First-principles data

ZrCdO<sub>3</sub> (R3c) was studied in DFT-r2SCAN, where its direction-averaged hole mass m<sub>h</sub> (harmonic mean) equals 2.398 m₀, its isotropic shear modulus μ (Hill approximation) equals 71.61 GPa, its Young's modulus (Voigt–Reuss–Hill average) equals 189.4 GPa, its elastic constant C<sub>11</sub> equals 304.3 GPa and its elastic constant C<sub>12</sub> equals 156.8 GPa.
AlBP<sub>2</sub> (P-6m2) was studied in PBE+D3(BJ) (remark: doubtful: the cell's symmetry or starting geometry may have kept it from a lower structure), where its V/N equals 15 Å³/atom.